DFT results

We ran PBE0-D3(BJ) on the gas-phase reaction SeH(tBu) → SeH + tBu and found that its interatomic distance from selenium to the carbon atom of the leaving ligand in the reactant is 1.985 Å, its total Mayer-Wiberg bond order to the leaving ligand is 0.94, its inverse compliance constant of the breaking bond is 210 N/m, its atoms-in-molecules (AIM) charge on the leaving ligand in the reactant is 0.00 e and its vertical electronic dissociation energy (unrelaxed fragments) is 291 kJ mol⁻¹.

When the gas-phase reaction Se(iPr)2 → Se(iPr) + iPr is calculated with PBE0-D3(BJ), the interatomic distance from selenium to the carbon atom of the leaving ligand in the reactant is 1.965 Å, the total Mayer-Wiberg bond order to the leaving ligand is 0.96, the inverse compliance constant of the breaking bond is 232 N/m, the atoms-in-molecules (AIM) charge on the leaving ligand in the reactant is -0.05 e and the vertical electronic dissociation energy (unrelaxed fragments) is 298 kJ mol⁻¹.

We ran PBE0-D3(BJ) on the gas-phase reaction SePh2 → SePh + Ph and found that its interatomic distance from selenium to the carbon atom of the leaving ligand in the reactant is 1.911 Å, its total Mayer-Wiberg bond order to the leaving ligand is 1.00, its inverse compliance constant of the breaking bond is 286 N/m, its atoms-in-molecules (AIM) charge on the leaving ligand in the reactant is -0.14 e and its vertical electronic dissociation energy (unrelaxed fragments) is 320 kJ mol⁻¹.